First-principles data

formula	symmetry	case	functional	remark	result
bare Cu(100)	-	surface Cu atom (bonded to 8 Cu, and to O of the adsorbate; 0.1 Å above the adsorbate-free surface's top heavy atom) beside intact adsorbed N2O, coverage 0.99 per nm²	RPBE ΔSCF on r2SCAN+rVV10 geometries	at best metastable, as a reacted form is lower	EB(Cu 2p3/2) (EF = 0, calibrated to one experimental line) 932.32 eV; Cu 2p3/2 binding energy shift relative to the substrate peak -0.49 eV
bare bixbyite In2O3(111)	-	Cl atom (in ClF; bonded to F, and to O of the surface) of reacted ClF3 (split into ClF2 (on In and O) and F (on In)), coverage 0.56 per nm²	r2SCAN on r2SCAN+rVV10 geometries	other products may be lower	Cl Bader charge (ground state) 1.21 e
a-In–Ga–Zn–O with cation ratio In:Ga:Zn = 2:1:1	-	O atom (bonded to 2 In and 1 Zn at 1.94 to 2.17 Å), pristine structure from quench run 8	HSE06 on r2SCAN geometries	such values missed their lab check; a learned potential made the glass	electric quadrupole coupling constant C_Q of the O-17 nucleus 4.76 MHz
ruthenium substituted for aluminum at the coincidence interface of RuAl(110) and oxygen-terminated alpha-quartz SiO₂(0001)	-	antisite atom placed on the most open Al site, one per 1.26 nm², 10:6 surface cells matched, rotation angle 0°, SiO₂ strains 1.1% and -1%	r²SCAN	not checked against measurements; an idealized interface, with no sites tried inside the SiO2; the partner has distorted; the host has moments that may be an artifact; the interface was relaxed in a higher electronic state	solute segregation energy, referenced to a substitutional site in bulk RuAl (negative values favour segregation) 0.39 eV
amorphous In-Zn-O with In:Zn = 2:1	-	In atom (with a share of the trapped electrons; neighbours O at 2.21, 2.22, 2.25 and 2.36 Å; nearest metal Zn at 2.72 Å; 1.84 Å from the defect) at an O vacancy with one H 3.8 Å away (charge -1; as H on metal; the missing O was bonded to 3 In and 1 Zn; the metals nearest to the vacant site are Zn at 1.8 Å, In at 1.8 Å, In at 2.2 Å, Zn at 2.9 Å and In at 3.2 Å)	LAK ΔSCF on r2SCAN geometries	not checked against measurements; a learned potential made the glass; it may ionize in a larger cell; metals trap two of the electrons, and in HSE06 such forms are almost never as stable as charge +1; without the cell's charged background, about 0.2 eV higher per unit of positive charge	ΔEB(In 3d) with respect to the pristine-film In average -0.21 eV
amorphous In-Ga-O with In:Ga = 1:2	-	O atom (bonded to 3 Ga; to 1 In and 3 Ga without the defect; 2.49 Å from the defect) at an O vacancy (charge +2; the missing O was bonded to 3 Ga; nearest metals Ga at 2.2 Å, Ga at 2.6 Å, Ga at 2.6 Å, Ga at 3.1 Å and Ga at 3.2 Å)	LAK on r2SCAN geometries	such values missed their lab check; a learned potential made the glass; includes a lasting rearrangement of the glass	electric quadrupole coupling constant C_Q of the O-17 nucleus 4.24 MHz
Ga₂O₃ with an amorphous structure	-	O atom (bonded to 4 Ga; 3.97 Å from the defect) at interstitial H (charge +1; as a hydroxyl; nearest metals Ga at 2.4 Å, Ga at 2.5 Å, Ga at 2.5 Å, Ga at 2.6 Å and Ga at 3.0 Å)	LAK on r2SCAN geometries	such values missed their lab check; a learned potential made the glass	electric quadrupole coupling constant C_Q of the O-17 nucleus 2.09 MHz
step in which surface-bound Al(CH₃CH(CH₂)CH₃)3 and RuF₅ react to leave Al(CH₃CH(CH₂)CH₃)3F and RuF₄ bound to the (110) face of RuAl terminated by aluminum and ruthenium	-	-	harmonic transition-state theory on r2SCAN+rVV10//rev-vdW-DF2	the same calculation in rev-vdW-DF2 missed its lab check on barriers; close to its periodic image, so may depend on the cell's size; the slab's lower magnetic state isn't used; further bonds break past the saddle	log10 of the forward rate constant in site⁻¹ s⁻¹ at 200 °C and unit coverages 8.0; log10 of the forward rate constant in site⁻¹ s⁻¹ at 300 °C and unit coverages 8.7; log10 of the forward rate constant in site⁻¹ s⁻¹ at 400 °C and unit coverages 9.2
a-In–Ga–Zn–O with cation ratio In:Ga:Zn = 1:3:2	-	Ga atom (neighbours O at 1.87, 1.91, 1.94 and 1.96 Å; H at 1.82 Å; nearest metal Zn at 3.11 Å; 1.82 Å from the defect) at interstitial H (charge -1; as H on metal; nearest metals Ga at 1.8 Å, In at 2.1 Å, Ga at 2.5 Å, Zn at 2.6 Å and Ga at 2.6 Å)	r2SCAN ΔSCF	not checked against measurements; a learned potential made the glass; usually not the lowest form at this charge; without the cell's charged background, about 0.2 eV higher per unit of positive charge	ΔEB(Ga 2p) with respect to the pristine-film Ga average -0.60 eV
amorphous Si₄₀C₄₄H₆₀ (SiC:H, [H] = 42 at.%)	-	reaction Si-Si + H2S → Si-SH + H-Si of one molecule with one Si-Si bond, for one 2.31 Å bond taken as typical, with Si (coordinated to 2 C and 2 Si, at 103°, 113° and 114° to the bond) displaced from the attacked Si (coordinated to 1 H, 2 C and 1 Si)	PBE0-D3(BJ) on r2SCAN+rVV10 geometries	the glass is a bond-switching model	calculated band gap Eg at Γ of the pristine host (no molecule present) 4.35 eV; calculated supercell band gap at Γ with the unreacted molecule nearby 4.33 eV; calculated band gap Eg at Γ for the transition structure 3.65 eV; calculated HOMO–LUMO gap of the product cell at Γ 4.36 eV
HfF4(100)	-	ligand transfer F* + SiCl2(CH3)2 → Cl* + SiFCl(CH3)2, which hands Cl to a top Hf atom (originally bonded to 6 F), 1.52 nm² cell	r2SCAN+rVV10	not checked against measurements	most strongly bound state energy found, relative to the isolated reactants -1.37 eV; reaction energy from the strongest-bound state located to the separated products 1.14 eV
boron nitride	F4̄3m	O_{N}–Si_{B}, charge +1, spin 1/2, about Cs symmetry, nucleus: B with 4 N at 1.55 to 1.57 Å, 2.39 Å from the atom with the most spin, mean of 2 alike	HSE06	this charge is never the stable one	net unpaired spin inside the atomic Voronoi polyhedron 0.020 electrons; site-projected net spin of s character (PAW sphere) 0.003 electrons; p contribution to the site's PAW-sphere spin magnetisation 0.010 electrons
corundum (aluminum(III) oxide)	-	Y_{Al}–Vac_{O}, spin-1/2 center with charge -1 and roughly C1 symmetry	DD-PBE0 on HSE06 geometries	-	combined contribution of all aluminum atoms to the net spin magnetisation 0.38 electrons; combined contribution of all oxygen atoms to the net spin magnetisation 0.25 electrons; combined contribution of all yttrium atoms to the net spin magnetisation 0.36 electrons
InGaZnO₄ with an amorphous structure	-	H atom (neighbours Zn at 1.69 Å (which has 3 O), Zn at 1.77 Å (3 O); nearest O at 2.63 and 2.79 Å) at an O vacancy holding one H (charge 0; as H on metal; the missing O was bonded to 1 Ga and 3 Zn; nearest metals Zn at 1.7 Å, Zn at 1.9 Å, Ga at 2.1 Å, Zn at 2.2 Å and In at 3.4 Å)	r²SCAN	a learned potential made the glass; it may ionize in a larger cell; this form is never the stable one in HSE06	spin-up minus spin-down s-electron count in the atomic PAW sphere 0.061 electrons
first transition state in the aqueous cleavage of the Si-O bond of Si(OH)2-O in the ring Si(OH)2O(SiH2O) (a cluster model of strained SiO2) by F⁻ with NH4⁺	-	3 further explicit waters, etchant at 1 mol/L, its parts already together, associative path; at this point: Si-F forms	B3LYP-D4/C-PCM	-	Si–O_LG distance (LG: leaving group) 1.690 Å; magnitude of the imaginary vibrational frequency 117 1/cm; internuclear distance of the nascent Si–F bond 2.486 Å; forming bond–leaving group bond angle 79 °
an O vacancy near the interface of Al2O3 on In-terminated InP(001)	-	3.3 Å into the amorphous Al2O3 from interface 2, the lower cation-terminated (001) face of InP against Al2O3, at a site bonded to 3 Al	TASK	one site in one model; a nearby site is lower; a lower state of another sort isn't counted; includes a wider rearrangement of the stack; a lower structure may be missing; the same calculation in HSE06 missed its lab check	effective electron correlation energy, U_eff, of the defect in charge state +1 -1.42 eV
a-In–Ga–Zn–O with cation ratio In:Ga:Zn = 1:2:1	-	O atom (bonded to 2 Ga and 1 Zn; 3.28 Å from the defect) at an O vacancy holding one H (charge +1; as H on metal; the missing O was bonded to 2 Ga and 1 Zn; nearest metals Ga at 1.6 Å, Zn at 2.6 Å, Ga at 2.7 Å, Ga at 2.9 Å and Ga at 3.1 Å)	HSE06 on r2SCAN geometries	such values missed their lab check; a learned potential made the glass	electric quadrupole coupling constant C_Q of the O-17 nucleus 5.79 MHz
atomic I adsorbed on Ru/Si-terminated CsCl-type RuSi(110) precovered with 7.2 Cl per nm²	-	0.97 nm² cell	optB88-vdW//rev-vdW-DF2	the same calculation in rev-vdW-DF2 missed its lab check on clean surfaces; the layer rearranges into a higher form than its reference, and a lower one may exist	adsorption energy ΔE_ads (exothermic negative) -2.19 eV; change in adsorbate binding energy from the clean surface (positive = weakened, negative = strengthened) 0.48 eV
polar orthorhombic (Pca21) HfO2 with La on 6.25% of the cation sites and compensating vacancies on 1.56% of the O sites	-	(111) film at +2% biaxial strain, one quasi-random Hf30La2O63 cell, uniform polarization reversal with oxygen crossing the cation planes, through Pbcm	r2SCAN+rVV10	this method missed its lab check; real films switch at far lower fields	ideal coercive field from the steepest point of the switching energy profile, forward 19.2 MV/cm; intrinsic coercive field from the maximum slope of the switching path, backward 17.7 MV/cm
reactant complex of the gas-phase abstraction MoH2(EtCp)2 + CH3 → MoH2(cyclo[C(CHCH3)CHCHCHCH])(EtCp) + CH4	-	spin multiplicity 2	ωB97X-D3(BJ)	-	C–H separation for the bond that undergoes scission in the reaction 1.10 Å; Mayer bond order of the C–H bond broken in the reaction 0.94; C-H internuclear distance for the bond formed in going from reactants to products 3.34 Å; C-H Mayer bond order (bond formed by the reaction) 0.00
clean (110) surface of GaSb	-	reaction InCH3(g) → InCH3* (adsorption of a growth species), lateral cell area of 1.58 nm²	r2SCAN+rVV10	not checked against measurements	energy of adsorption (negative when energetically favourable) -1.88 eV
gaseous Nb(NtBu)(OH)	-	name: (tert-butylimido)(hydroxo)niobium	CCSD(T)//ωB97X-D3(BJ)	not checked against measurements; a ground state's spin is unsure	vertical IP 6.46 eV; first adiabatic ionization energy 6.22 eV; adiabatic electron affinity EA_ad 0.90 eV; vertical photodetachment energy of the anion 1.11 eV
zinc-blende CdTe	F-43m	Ta on Cd's site, charge +3	r²SCAN	such values missed their lab check, which had only other elements	initial-state EB(defective) − EB(pristine) for Te 3d, averaged over 4 atoms 2.6 Å from the defect center 1.21 eV; initial-state EB(defective) − EB(pristine) for Cd 3d, averaged over 11 atoms 4.8 Å from the defect center 0.85 eV
α-cristobalite SiO2(101) with 4.9 single silanols per nm²	-	N atom (in C2H9N2Si; bonded to 2 H and Si; accepting an H bond from O, donating an H bond to O) of the adsorbed product of the step O-SiH(NMe2)2* + NH3 → O-SiH(NH2)(NMe2)* + HNMe2 (earlier: SiH(NMe2)3 binds at O-H and loses NMe2 as HNMe2), coverage 0.61 per nm²	PBEsol ΔSCF on r2SCAN+rVV10 geometries	not checked against measurements; the product may have lower forms	ΔBE(N 1s) vs. gas-phase NH₃ (reference N bonded to 3 H) -0.69 eV